DFT results

- ZnAl31As31Po (R3m): r2SCANh total magnetic moment per atom 0.0 Bohr magnetons per atom
- LiTlSiO4 (Pnma, no. 62): DFT-r2SCAN total magnetic moment per atom 0.0 Bohr magnetons per atom
- La3O4(NO3) (P-1, no. 2): DFT-r2SCAN total magnetic moment per atom 0.0 Bohr magnetons per atom
- β-plumbous oxide (Pbcm, no. 57): vdW-DF3-opt2 total magnetic moment per atom 0.0 Bohr magnetons per atom
- LaPdPt2 (R-3m, no. 166): DFT-PBEsol total magnetic moment per atom 0.0 Bohr magnetons per atom
- Zn4In3Ga3As6Te4 (Pc, no. 7): r2SCAN+rVV10 total magnetic moment per atom 0.0 Bohr magnetons per atom
- rock-salt yttrium(III) nitride (Fm-3m, no. 225): DFT-HSE06 total magnetic moment per atom 0.0 Bohr magnetons per atom
- Ag23PbTcSb7O32 (C2): DFT-r2SCAN (remark: the magnetic order is undecided) total magnetic moment per atom 0.0 Bohr magnetons per atom
- LuPd7 (Fm-3m, no. 225): DFT-r2SCAN total magnetic moment per atom 0.0 Bohr magnetons per atom
- Y3GaN (Pm-3m, no. 221): r2SCAN+rVV10 total magnetic moment per atom 0.0 Bohr magnetons per atom
- CoGeTeO6 (P42nm): r2SCAN+U total magnetic moment per atom 0.0 Bohr magnetons per atom
- Sr3V5O12 (Ia-3d): r2SCAN+U total magnetic moment per atom 0.3 Bohr magnetons per atom
- La2Nb2C3 (P2_1/m, no. 11): DFT-r2SCAN total magnetic moment per atom 0.0 Bohr magnetons per atom
- Cd6SnSe8 (F-43m, no. 216): r2SCAN+rVV10 total magnetic moment per atom 0.0 Bohr magnetons per atom
- AgCuU2V2O12 (P21/c): DFT-r2SCAN total magnetic moment per atom 0.0 Bohr magnetons per atom
- ScGaS3 (P31c, no. 159): r2SCAN+rVV10 total magnetic moment per atom 0.0 Bohr magnetons per atom